Computed values

With r2SCAN+rVV10, we obtain for an unsupported (001) nanosheet comprising 2 cationic layers of orthorhombic Pca21-Hf0.5Zr0.5O2 (polar axis c, Hf and Zr in alternate planes, 1×2 cell, with 1 × (O²⁻ added on the positive face and O²⁻ taken off on the negative face) per 53 Å² cell, faces named by its polarization as cut) (remark: not checked against measurements; the film left that phase as it relaxed, and what it became depends on the search) an ECoN in cation layer 1 (numbered from the positive face of the polarization) of 5.2 and an ECoN in cation layer 2 (numbered from the positive face of the polarization) of 5.2.
Calculations on a free-standing (010) film of 6 cation layers cut from monoclinic (P21/c) HfO2 (1×2 cell, bare) with r2SCAN+rVV10 (remark: not checked against measurements) yield a cation layer 1 effective coordination number (layers numbered from the surface, mean of top and bottom) of 5.3, a cation layer 2 effective coordination number (layers numbered from the surface, mean of top and bottom) of 6.5 and a cation layer 3 effective coordination number (layers numbered from the surface, mean of top and bottom) of 6.6.
With r2SCAN+rVV10, we obtain for a t-ZrO2 (110) slab in vacuum (P42/nmc, 8 cation layers) (indexed on a 3.6 × 3.6 × 5.2 Å cell, with 2 H2O taken up on each face per 26 Å² cell) (remark: not checked against measurements) a cation layer 1 effective coordination number (layers numbered from the surface, mean of top and bottom) of 7.6, a cation layer 2 effective coordination number (layers numbered from the surface, mean of top and bottom) of 6.2, a cation layer 3 effective coordination number (layers numbered from the surface, mean of top and bottom) of 6.8 and a cation layer 4 effective coordination number (layers numbered from the surface, mean of top and bottom) of 6.7.